Computed values

Cu2YAl in No. 225 / DFT (PBEsol) / formation energy: -0.36 eV per atom
Ni2FeTa in No. 123 / RPA@PBEsol (remark: doubtful: it includes the strain energy of another functional's geometry) / formation energy: -0.18 eV per atom